Computed values

According to r2SCAN+SOC, a (010)-oriented Pd3CuZn surface [Cmcm, No. 63] (8.3 Å film) has a computed electronic band gap of 0.00 eV. At the r2SCAN+rVV10 level, ordered ZnSe0.5Te0.5 [I-42d, No. 122] shows a computed electronic band gap of 1.77 eV. Experiment gives ZnSe0.5Te0.5 (alloy, F-43m) a band gap of 2.3 eV. At the HISS+SOC level, a (100)-oriented LiCdPSe4 surface [I-4, No. 82] (15.4 Å film) shows a computed electronic band gap of 3.26 eV. According to HISS, a thin film exposing the (001) face of ZrGa2Al3 (about 12 Å thick (on the ordered crystal's own axes), with In for the outermost Al) has a computed electronic band gap of 0.00 eV. According to HSE06 hybrid DFT, the (100) surface of LiAg3Cl4 [I-42m] (11.6 Å film) has a computed electronic band gap of 3.49 eV. At the HSE06 hybrid DFT level, the (100) surface of Cu8Se [I4/mmm] (11.7 Å film) shows a computed electronic band gap of 0.00 eV. According to B3LYP, Bi2Te2O [C2/m, No. 12] has a computed electronic band gap of 1.04 eV. At the HSE06 hybrid DFT level, the (110) surface of Ag2HgGeS2Se2 [Fmm2] (8.6 Å film) shows a computed electronic band gap of 1.41 eV. According to GGA-PBEsol, a (010)-oriented Mg2La3In4 surface [C2/m, No. 12] (7.4 Å film) has a computed electronic band gap of 0.00 eV. At the DFT-LDA level, a (11-20)-oriented ordered In0.75Ga0.25P0.5Sb0.5 surface [R3m, No. 160] (4.3 Å film) shows a computed electronic band gap of 1.38 eV. At the DFT-LDA level, a (001)-oriented Zr2MoSi6 surface [C222, No. 21] (6.7 Å film) shows a computed electronic band gap of 0.00 eV. At the HSE06 hybrid DFT level, a (111) film of YbIn3 (about 8 Å thick, with Sn for the outermost In) shows a computed electronic band gap of 0.00 eV. At the r2SCAN+rVV10 level, V2MoCr [P4/mmm, No. 123] shows a computed electronic band gap of 0.00 eV. At the SOGGA level, Ni3B [I-4, No. 82] shows a computed electronic band gap of 0.00 eV. Experimentally, Ni3B (Pnma) has a band gap of 0 eV (a metal, no gap). According to HSE12s, the (001) surface of Ba2AgO4 [I4/mmm] (6.4 Å film) has a computed electronic band gap of 0.00 eV. According to HSE06 hybrid DFT, Mg3Y2Cu [P63/mmc, No. 194] has a computed electronic band gap of 0.00 eV.